Calculated properties

compound & space group & theory & result \\
\hline
Ru6GeSi2 & P-6 & rSCAN & average volume per atom 13.7 Å³/atom \\
Ag2AuCoO4 & Pm & mBEEF & net spin moment 0.00 μB/atom \\